Q: What does TASK on r2SCAN+rVV10 geometries give for As-doped γ-InSe (space group R3m), 3.12% As on the Se sublattice, 5.3×10²⁰ cm⁻³ (bulk, neutral dopants in a periodic supercell, site with 3 In neighbors below the layer midplane (along z), pristine r2SCAN+rVV10 lattice constants, 3m site symmetry, SOC neglected) (remark: not checked against measurements; another form is close in energy, and other methods may prefer it)?
A: The doping-induced valence band edge shift (aligned at the host cores) is 0.149 eV, the unfolded weight at the valence band edge Ev is 89 %, the proportion of the VBM wavefunction residing on As is 8.6 %, the EC(doped) − EC(undoped) with the host cores aligned is 0.056 eV, the CBM spectral weight is 99 % and the As-projected weight of the conduction-band edge is 1.2 %.

Q: What does r2SCAN on r2SCAN+rVV10 geometries give for γ-InSe (R3m) with P on 3.12% of the Se sites (5.3×10²⁰ cm⁻³) (bulk layered crystal, periodic array of neutral dopants, site beside 3 In (in its layer's lower half, along z), at the undoped r2SCAN+rVV10 lattice, site symmetry 3m, no spin-orbit coupling) (remark: not checked against measurements; another form is close in energy, and other methods may prefer it)?
A: The doping-induced valence band edge shift (aligned at the host cores) is 0.125 eV, the unfolded weight at the valence band edge Ev is 91 %, the proportion of the VBM wavefunction residing on P is 8.2 %, the EC(doped) − EC(undoped) with the host cores aligned is 0.053 eV, the CBM spectral weight is 99 % and the P-projected weight of the conduction-band edge is 1.1 %.

Task: estimate the r2SCAN on r2SCAN+rVV10 geometries result for hexagonal 2H-MoS2 (P63/mmc) with S sites 2.08% occupied by Sb (7.7×10²⁰ dopants/cm³) (neutral dopants periodically arranged in the layered bulk, cell fixed to the undoped r2SCAN+rVV10 one, spin-orbit interaction omitted) (remark: not checked against measurements).
Answer: doping-induced valence band edge shift (aligned at the host cores) 0.076 eV, unfolded weight at the valence band edge Ev 96 %, proportion of the VBM wavefunction residing on Sb 2.6 %, EC(doped) − EC(undoped) with the host cores aligned 0.004 eV, CBM spectral weight 96 % and Sb-projected weight of the conduction-band edge 0.6 %

Task: estimate the TASK on r2SCAN geometries result for F-43m ZnTe containing 5.6×10²⁰ cm⁻³ of Al_Zn defects (3.12% of Zn sites) (ordered neutral dopants, r2SCAN+rVV10 lattice parameters of the pristine host, spin-orbit coupling neglected) (remark: not checked against measurements).
Answer: doping-induced valence band edge shift (aligned at the host cores) -0.069 eV, unfolded weight at the valence band edge Ev 98 %, proportion of the VBM wavefunction residing on Al 0.1 %, EC(doped) − EC(undoped) with the host cores aligned -0.094 eV, CBM spectral weight 95 % and Al-projected weight of the conduction-band edge 3.9 %

Q: What does HSE06 on r2SCAN geometries give for Si3Ge (P-4m2) with As on 1.04% of the Si sites (3.8×10²⁰ cm⁻³) (ordered alloy, periodic array of neutral dopants, site beside 2 Si and 2 Ge, at the undoped r2SCAN lattice, site symmetry mm2, no spin-orbit coupling) (remark: not checked against measurements; another form is close in energy, and other methods may prefer it)?
A: The doping-induced valence band edge shift (aligned at the host cores) is -0.023 eV, the unfolded weight at the valence band edge Ev is 99 %, the proportion of the VBM wavefunction residing on As is 0.6 %, the EC(doped) − EC(undoped) with the host cores aligned is -0.042 eV, the CBM spectral weight is 99 % and the As-projected weight of the conduction-band edge is 1.1 %.

Q: What does TASK on r2SCAN geometries give for hexagonal ZnO (P63mc) with Ge substituting for 2.78% of the Zn atoms (1.2×10²¹ cm⁻³) (without spin-orbit coupling, r2SCAN cell size and shape kept as before doping, periodically spaced neutral dopants, local point group 3m) (remark: not checked against measurements; another form is close in energy, and other methods may prefer it)?
A: The doping-induced valence band edge shift (aligned at the host cores) is -0.019 eV, the unfolded weight at the valence band edge Ev is 87 %, the proportion of the VBM wavefunction residing on Ge is 0.0 %, the EC(doped) − EC(undoped) with the host cores aligned is -0.285 eV, the CBM spectral weight is 94 % and the Ge-projected weight of the conduction-band edge is 4.6 %.

Task: estimate the HSE06 on r2SCAN geometries result for substitutional Ge_(1−x)S_x (Fd-3m, x = 3.12%, [S] = 1.4×10²¹ cm⁻³) (neutral dopants in a periodic supercell, undoped r2SCAN lattice parameters, without SOC, CBM taken at L) (remark: not checked against measurements; its carriers are neither clearly free nor bound).
Answer: doping-induced valence band edge shift (aligned at the host cores) -0.202 eV, unfolded weight at the valence band edge Ev 91 % and proportion of the VBM wavefunction residing on S 2.9 %

Q: What does HSE06 on r2SCAN geometries give for wurtzite-phase CdSe (P6_3mc) with an Ga concentration of 4.9×10²⁰ cm⁻³ (2.78% of the Cd sites) (ordered neutral dopants, r2SCAN+rVV10 lattice parameters of the pristine host, spin-orbit coupling neglected) (remark: not checked against measurements)?
A: The doping-induced valence band edge shift (aligned at the host cores) is -0.037 eV, the unfolded weight at the valence band edge Ev is 96 %, the proportion of the VBM wavefunction residing on Ga is 0.1 %, the EC(doped) − EC(undoped) with the host cores aligned is -0.157 eV, the CBM spectral weight is 95 % and the Ga-projected weight of the conduction-band edge is 4.3 %.

Task: estimate the TASK on r2SCAN geometries result for α-Ga2O3 (R-3c) doped with W on 3.12% of the Ga sites (1.3×10²¹ cm⁻³) (neutral-dopant supercell, cell held at the pristine r2SCAN lattice, point symmetry 3 at the site, spin-orbit coupling omitted) (remark: not checked against measurements).
Answer: doping-induced valence band edge shift (aligned at the host cores) -0.034 eV, unfolded weight at the valence band edge Ev 96 %, proportion of the VBM wavefunction residing on W 0.1 %, minority-minus-majority spin splitting of the valence band maximum (VBM) 0.009 eV, EC(doped) − EC(undoped) with the host cores aligned 0.079 eV and CBM spectral weight 97 %

Task: estimate the r2SCAN meta-GGA result for crystalline SiGe (F-43m) containing 6.25 O_Si impurities per hundred Si sites (1.5×10²¹ cm⁻³) (ordered alloy, periodic array of neutral dopants, at the undoped r2SCAN lattice, site symmetry mm2, no spin-orbit coupling) (remark: not checked against measurements; the host is distorted throughout the cell; another form is close in energy, and other methods may prefer it; its carriers are neither clearly free nor bound).
Answer: doping-induced valence band edge shift (aligned at the host cores) -0.195 eV, unfolded weight at the valence band edge Ev 68 %, proportion of the VBM wavefunction residing on O 3.0 %, EC(doped) − EC(undoped) with the host cores aligned 0.319 eV, CBM spectral weight 75 % and O-projected weight of the conduction-band edge 3.2 %

Q: What does HSE06 on r2SCAN geometries give for F-43m CdTe containing 4.5×10²⁰ cm⁻³ of Cl_Te defects (3.12% of Te sites) (ordered neutral dopants, r2SCAN+rVV10 lattice parameters of the pristine host, spin-orbit coupling neglected) (remark: not checked against measurements)?
A: The doping-induced valence band edge shift (aligned at the host cores) is -0.069 eV, the unfolded weight at the valence band edge Ev is 95 %, the proportion of the VBM wavefunction residing on Cl is 0.3 %, the EC(doped) − EC(undoped) with the host cores aligned is -0.185 eV, the CBM spectral weight is 94 % and the Cl-projected weight of the conduction-band edge is 1.4 %.

Q: What does LAK on r2SCAN+rVV10 geometries give for Te-doped 2H-MoS2 (P63/mmc, 6.25% of S sites substituted, 2.3×10²¹ cm⁻³) (neutral dopants periodically arranged in the layered bulk, cell fixed to the undoped r2SCAN+rVV10 one, spin-orbit interaction omitted) (remark: not checked against measurements)?
A: The doping-induced valence band edge shift (aligned at the host cores) is 0.063 eV, the unfolded weight at the valence band edge Ev is 95 %, the proportion of the VBM wavefunction residing on Te is 1.2 %, the EC(doped) − EC(undoped) with the host cores aligned is -0.046 eV, the CBM spectral weight is 95 % and the Te-projected weight of the conduction-band edge is 4.2 %.

Q: What does LAK on r2SCAN geometries give for diamond (Fd-3m) with As on 3.12% of the C sites (5.5×10²¹ cm⁻³) (periodic array of neutral dopants, at the undoped r2SCAN lattice, no spin-orbit coupling) (remark: not checked against measurements)?
A: The doping-induced valence band edge shift (aligned at the host cores) is 0.012 eV, the unfolded weight at the valence band edge Ev is 95 %, the proportion of the VBM wavefunction residing on As is 5.0 %, the EC(doped) − EC(undoped) with the host cores aligned is -0.371 eV, the CBM spectral weight is 96 % and the As-projected weight of the conduction-band edge is 14 %.

Task: estimate the TASK on r2SCAN geometries result for orthorhombic Pmc2₁ MgZnO2 with In at 2.6×10²¹ cm⁻³ on 12.5% of Mg sites (atomically ordered alloy, neutral dopants on a regular lattice, r2SCAN cell of the dopant-free crystal, SOC off) (remark: not checked against measurements).
Answer: doping-induced valence band edge shift (aligned at the host cores) -0.059 eV, unfolded weight at the valence band edge Ev 96 %, proportion of the VBM wavefunction residing on In 0.6 %, EC(doped) − EC(undoped) with the host cores aligned -0.734 eV, CBM spectral weight 89 % and In-projected weight of the conduction-band edge 17 %

Q: What does r2SCAN meta-GGA give for orthorhombic Pmc2₁ MgZnO2 with Nb at 1.3×10²¹ cm⁻³ on 6.25% of Mg sites (atomically ordered alloy, neutral dopants on a regular lattice, r2SCAN cell of the dopant-free crystal, SOC off) (remark: not checked against measurements)?
A: The doping-induced valence band edge shift (aligned at the host cores) is -0.060 eV, the unfolded weight at the valence band edge Ev is 93 %, the proportion of the VBM wavefunction residing on Nb is 0.3 %, the minority-minus-majority spin splitting of the valence band maximum (VBM) is 0.008 eV, the EC(doped) − EC(undoped) with the host cores aligned is -0.072 eV and the CBM spectral weight is 97 %.

Task: estimate the TASK on r2SCAN geometries result for Se-doped InAlP2 (P4̅m2), 6.25% Se_P, 1.4×10²¹ cm⁻³ (atomically ordered alloy, neutral dopants on a regular lattice, r2SCAN cell of the dopant-free crystal, SOC off) (remark: not checked against measurements).
Answer: doping-induced valence band edge shift (aligned at the host cores) -0.110 eV, unfolded weight at the valence band edge Ev 97 %, proportion of the VBM wavefunction residing on Se 2.8 %, EC(doped) − EC(undoped) with the host cores aligned -0.124 eV, CBM spectral weight 92 % and Se-projected weight of the conduction-band edge 3.1 %

Q: What does TASK on r2SCAN geometries give for the P42/mnm phase of SnO2 containing 1.1×10²¹ manganese atoms per cm³ in place of 4.17% of its tin atoms (without spin-orbit coupling, periodic arrangement of neutral dopant atoms, undoped bulk r2SCAN cell dimensions) (remark: not checked against measurements)?
A: The doping-induced valence band edge shift (aligned at the host cores) is 0.076 eV, the unfolded weight at the valence band edge Ev is 96 %, the proportion of the VBM wavefunction residing on Mn is 0.0 %, the minority-minus-majority spin splitting of the valence band maximum (VBM) is -0.007 eV, the EC(doped) − EC(undoped) with the host cores aligned is 0.113 eV and the CBM spectral weight is 97 %.

Task: estimate the LAK on r2SCAN geometries result for F-43m SiGe containing 7.3×10²⁰ cm⁻³ of Se_Ge defects (3.12% of Ge sites) (atomically ordered alloy, neutral dopants on a regular lattice, r2SCAN cell of the dopant-free crystal, SOC off) (remark: not checked against measurements; its carriers are neither clearly free nor bound).
Answer: doping-induced valence band edge shift (aligned at the host cores) -0.093 eV, unfolded weight at the valence band edge Ev 97 % and proportion of the VBM wavefunction residing on Se 1.6 %

Task: estimate the HSE06 on r2SCAN geometries result for c-BN:Se (F-43m) with Se_N on 1.56% of N sites, 1.3×10²¹ cm⁻³ (without spin-orbit coupling, periodic arrangement of neutral dopant atoms, undoped bulk r2SCAN cell dimensions) (remark: not checked against measurements).
Answer: doping-induced valence band edge shift (aligned at the host cores) 0.084 eV, unfolded weight at the valence band edge Ev 92 %, proportion of the VBM wavefunction residing on Se 5.9 %, EC(doped) − EC(undoped) with the host cores aligned -0.186 eV, CBM spectral weight 99 % and Se-projected weight of the conduction-band edge 3.6 %

Q: What does TASK on r2SCAN geometries give for P-substituted β-Ga2O3 (C2/m, P on Ga sites, P/(P+Ga) = 8.33 at.%, 3.2×10²¹ cm⁻³) (neutral dopant in a periodic supercell, site coordinated by 4 O, undoped r2SCAN lattice parameters, Cs site symmetry, without SOC) (remark: not checked against measurements; another form is close in energy, and other methods may prefer it)?
A: The doping-induced valence band edge shift (aligned at the host cores) is -0.067 eV, the unfolded weight at the valence band edge Ev is 76 %, the proportion of the VBM wavefunction residing on P is 0.2 %, the EC(doped) − EC(undoped) with the host cores aligned is 0.445 eV, the CBM spectral weight is 77 % and the P-projected weight of the conduction-band edge is 5.9 %.

Q: What does TASK on r2SCAN geometries give for AlP (F-43m) with Ge on 6.25% of the Al sites (1.5×10²¹ cm⁻³) (periodic array of neutral dopants, at the undoped r2SCAN lattice, no spin-orbit coupling) (remark: not checked against measurements; its carriers are neither clearly free nor bound)?
A: The doping-induced valence band edge shift (aligned at the host cores) is -0.035 eV, the unfolded weight at the valence band edge Ev is 99 %, the proportion of the VBM wavefunction residing on Ge is 1.1 %, the minority-minus-majority spin splitting of the valence band maximum (VBM) is 0.027 eV, the EC(doped) − EC(undoped) with the host cores aligned is -0.061 eV and the CBM spectral weight is 99 %.

Task: estimate the LAK on r2SCAN geometries result for Zn2SnO4 (P4122) with 6.25% of the Zn sites occupied by Ge (1.5×10²¹ cm⁻³) (periodic supercell, dopant charge state q = 0, site next to 4 O, undoped r2SCAN cell parameters, site point group 2, SOC not included) (remark: not checked against measurements; another form is close in energy, and other methods may prefer it).
Answer: doping-induced valence band edge shift (aligned at the host cores) -0.025 eV, unfolded weight at the valence band edge Ev 97 % and proportion of the VBM wavefunction residing on Ge 0.1 %

Task: estimate the r2SCAN meta-GGA result for F-43m InSb containing 4.5×10²⁰ cm⁻³ of C_Sb defects (3.12% of Sb sites) (ordered neutral dopants, r2SCAN+rVV10 lattice parameters of the pristine host, spin-orbit coupling neglected) (remark: not checked against measurements; the doped cell's gap is inverted).
Answer: doping-induced valence band edge shift (aligned at the host cores) 0.010 eV, unfolded weight at the valence band edge Ev 96 %, proportion of the VBM wavefunction residing on C 1.2 %, EC(doped) − EC(undoped) with the host cores aligned -0.218 eV, CBM spectral weight 84 % and C-projected weight of the conduction-band edge 2.8 %

Task: estimate the TASK on r2SCAN geometries result for diamond-structure Ge (Fd-3m) in which Zn replaces 1.56% of the atoms (N_Zn = 6.8×10²⁰ cm⁻³) (neutral dopants in a periodic supercell, undoped r2SCAN lattice parameters, without SOC, CBM taken at L) (remark: not checked against measurements).
Answer: doping-induced valence band edge shift (aligned at the host cores) 0.219 eV, unfolded weight at the valence band edge Ev 91 %, proportion of the VBM wavefunction residing on Zn 3.9 %, EC(doped) − EC(undoped) with the host cores aligned 0.097 eV, CBM spectral weight 96 % and Zn-projected weight of the conduction-band edge 0.5 %